Simulation summary

At the r2SCAN level, a disordered solid solution of Sc0.631In0.369N in Fm-3m shows a volume of 12 Å³/atom.
According to r2SCAN, InAgCuY in F-43m has a volume of 20 Å³/atom.
At the r2SCAN level, a random alloy of Ti0.5V0.5Au4 in I4/m shows a volume of 17 Å³/atom.
At the r2SCAN level, Cu15Pd2Y2 in R-3m shows a volume of 14 Å³/atom.